DFT results

C (Fd-3m), Ge on C's site next to interstitial C, charge +1, spin 1/2, about C1 symmetry, nucleus: C with 3 C at 1.30 to 1.39 Å, part of the defect, 1.3 Å from the atom with the most spin | DD-PBE0 on HSE06 geometries | ¹³C Fermi contact term a 0.30 MHz | ¹³C anisotropic hyperfine parameter b (A∥ = a + 2b) 18.2 MHz | net spin within the atom's Voronoi cell 0.153 electrons
4H-SiC (P63mc), vanadium (V, which isn't a vacancy) on Si's site next to interstitial C, 4H polytype, charge +2, spin 1/2, on the quasi-cubic site of Si, about Cs symmetry, nucleus: C with 1 C at 1.44 Å and 3 Si at 1.90 to 1.99 Å, 2.92 Å from the atom with the most spin | PBEsol on HSE06 geometries | ¹³C Fermi contact term a -2.89 MHz | ¹³C anisotropic hyperfine parameter b (A∥ = a + 2b) 4.44 MHz | net spin within the atom's Voronoi cell 0.044 electrons